Q: What does rev-vdW-DF2 give for Zn7Pt4Ca3 [P-1]?
A: The DOS near EF (about ±0.4 eV) is 0.383 states/eV per atom.

Task: estimate the SG4 result for AuRhMg2 [P4/mmm].
Answer: DOS near EF (about ±0.4 eV) 0.287 states/eV per atom

Task: estimate the HSE12 result for Se_Te (next to 4 Ba and 2 La) in LaBaTe2 [P4/mmm] (1/16 substitution).
Answer: DOS near EF (about ±0.4 eV) 0.347 states/eV per atom

Q: What does PBEsol give for AlTa2Zr2C3 [P3m1]?
A: The DOS near EF (about ±0.4 eV) is 0.335 states/eV per atom.

Q: What does PBEsol give for Y_Am in americium monoantimonide [R-3m] (1/14 substitution) (remark: doubtful)?
A: The DOS near EF (about ±0.4 eV) is 2.150 states/eV per atom.

Task: estimate the PBEsol result for In2Ti7ScC4P2 [P3m1] (intermediate pair configuration).
Answer: DOS near EF (about ±0.4 eV) 0.506 states/eV per atom

Q: What does HSE06 give for Au_Pt in Sn4Pt2Mn [R-3m] (1/8 substitution)?
A: The DOS near EF (about ±0.4 eV) is 0.294 states/eV per atom, the spin polarization ratio near the Fermi energy is 7.27 %, the net spin magnetic moment per cell is 16.54 μ_B and the largest on-site spin moment is 4.330 μ_B.

Q: What does HSE06 give for Zn substituting for Cu (site 3 of 3) in Y2Cu4SnGe3 [C222] (1 in 12)?
A: The DOS near EF (about ±0.4 eV) is 0.231 states/eV per atom.